First-principles data

Formula, Symmetry, Theory, Volume [Å³/atom]
RhCdF₆, "R3̄, no. 148", PBEsol, 13.9